{"compound": "Ti3Pd3Si2Ge", "space_group": "P-6", "method": "HSE06", "remark": "doubtful: it includes the strain energy of another functional's geometry", "heat of formation [eV per atom]": -0.87}
{"compound": "Rb2CdTiO4", "space_group": "I-4", "method": "AM05", "heat of formation [eV per atom]": -2.13}
{"compound": "YIrP", "space_group": "P-6m2", "method": "LAK", "heat of formation [eV per atom]": -1.27}
{"compound": "Fe6CoPt2Ni3", "space_group": "P4mm", "method": "r2SCAN", "remark": "doubtful: it includes the strain energy of another functional's geometry", "heat of formation [eV per atom]": -0.14}
{"compound": "CuFeBr2I2", "space_group": "P1", "method": "r2SCAN+rVV10", "heat of formation [eV per atom]": -0.69}
{"compound": "Ga2TeS", "space_group": "P3m1", "system": "P3m1 order with 33% unlike pairs", "method": "PBEsol+D3(BJ)", "remark": "doubtful: it includes the strain energy of another functional's geometry", "heat of formation [eV per atom]": -0.43}
{"compound": "Cd5S3Te2", "space_group": "Imm2", "method": "PBEsol", "heat of formation [eV per atom]": -0.50}
{"compound": "CdPb2SnS4", "space_group": "C2/m", "method": "LDA", "remark": "doubtful: it includes the strain energy of another functional's geometry", "heat of formation [eV per atom]": -0.57}
{"compound": "Pb2HfSe4", "space_group": "I4/mmm", "method": "r2SCAN", "heat of formation [eV per atom]": -0.81}
{"compound": "CdTiN2", "space_group": "P3m1", "method": "r2SCAN+rVV10", "remark": "doubtful: it includes the strain energy of another functional's geometry", "heat of formation [eV per atom]": -0.84}
{"compound": "FeV3P4", "space_group": "Pm", "method": "PET-OMat-S (machine-learned potential)", "heat of formation [eV per atom]": -0.73}
{"compound": "K4Mg2SnSi", "space_group": "Amm2", "method": "r2SCAN", "heat of formation [eV per atom]": -0.13}
{"compound": "MgLaNi2In2", "space_group": "P-3m1", "method": "HSE06", "remark": "doubtful: it includes the strain energy of another functional's geometry", "heat of formation [eV per atom]": -0.35}
{"compound": "MnZn3Pt12", "space_group": "Im-3m", "method": "WC", "remark": "doubtful: it includes the strain energy of another functional's geometry", "heat of formation [eV per atom]": -0.36}
{"compound": "BaNa6Sb", "space_group": "R-3m", "method": "LDA", "remark": "doubtful: it includes the strain energy of another functional's geometry", "heat of formation [eV per atom]": -0.11}
{"compound": "CO2 (carbon dioxide)", "space_group": "R-3c", "method": "r2SCAN+rVV10", "heat of formation [eV per atom]": -1.40}
{"compound": "Na2AgRhCl6", "space_group": "Fm-3m", "method": "SCAN", "remark": "doubtful: it includes the strain energy of another functional's geometry", "heat of formation [eV per atom]": -1.18}
{"compound": "TiSe (titanium(II) selenide)", "space_group": "P63/mmc", "method": "RPA@PBEsol", "remark": "doubtful: it includes the strain energy of another functional's geometry", "heat of formation [eV per atom]": -1.22, "lab value": "TiSe (phase not stated): formation enthalpy -222 kJ/mol (298.15 K, provisional value, uncertainty 42 kJ/mol, phase homogeneity range uncertain, calorimetry)"}
{"compound": "CrRhAu", "space_group": "P4/nmm", "method": "PBEsol", "remark": "not the ground state; doubtful", "heat of formation [eV per atom]": 0.08}
{"compound": "PtAuAg2", "space_group": "R-3m", "method": "r2SCAN", "heat of formation [eV per atom]": -0.06}
{"compound": "CoSn2Si2", "space_group": "C2/m", "method": "MACE-MPA-0 (machine-learned potential)", "heat of formation [eV per atom]": 0.05}
{"compound": "HfTiSSe2Te", "space_group": "Pm", "method": "rev-vdW-DF2", "heat of formation [eV per atom]": -1.21}
{"compound": "Hf3SnSi", "space_group": "Cmmm", "method": "LDA", "remark": "doubtful: it includes the strain energy of another functional's geometry", "heat of formation [eV per atom]": -0.60}
{"compound": "CdZn4O5", "space_group": "Immm", "method": "BEEF-vdW", "remark": "doubtful: it includes the strain energy of another functional's geometry", "heat of formation [eV per atom]": -1.23}